Simulation summary

We ran HSE06 on a carbon divacancy (v_C–v_C) in 4H-SiC in P63mc, no. 186 (both on k sites of C, spin moment 0 μB in charge state 0 and 1 μB in charge state -1) (remark: such barriers missed their lab check, and real ones can be far lower) and found that its activation barrier for capture of an electron at charge 0, Marcus model is 0.05 eV and its Marcus hole-capture barrier, q = -1 is 2.07 eV. We ran HSE06 on Ti on Hf's site in HfO2 in Pca21 (net spin 2 μB at charge +2 and 1 μB at charge +1) (remark: the same atoms are lower as another defect; from an extrapolated curve; such barriers missed their lab check, and real ones can be far lower) and found that its Marcus hole-capture barrier, q = +1 is 0.13 eV. When a Se dopant on a N site in beta-Si3N4 (on N bonded to 3 Si at 1.74 Å on average, magnetization 0 μB per cell at charge -1 and 1 μB per cell at charge -2, not the lowest-energy form at charge -1) is calculated with HISS (remark: it has rearranged away from the named sites; one charge is never the lowest (negative U); such barriers missed their lab check, and real ones can be far lower), the activation barrier for capture of an electron at charge -1, Marcus model is 0.05 eV. When a Ti interstitial in Si (total magnetic moment 2 μB for q = +2 and 3 μB for q = +1) is calculated with DD-r2SCAN (remark: this level is far from its measurements; such barriers missed their lab check, and real ones can be far lower), the Marcus hole-capture barrier, q = +1 is 0.00 eV. We ran r2SCAN on a Pt dopant on a Ga site in gallium nitride GaN (total magnetic moment 1 μB for q = +2 and 2 μB for q = +1) (remark: such barriers missed their lab check, and real ones can be far lower) and found that its activation barrier for capture of an electron at charge +2, Marcus model is 2.07 eV, its classical hole capture barrier at charge +1 from the configuration coordinate diagram is 0.07 eV and its Marcus hole-capture barrier, q = +1 is 0.07 eV. When a B dopant on a Si site in alpha-quartz SiO2 (net magnetization 2 μB (q = +1), 1 μB (q = 0), metastable geometry for q = +1) is calculated with DD-r2SCAN (remark: the same atoms are lower as another defect; the carrier changes its orbital on the way; such barriers missed their lab check, and real ones can be far lower), the Marcus hole-capture barrier, q = 0 is 0.01 eV.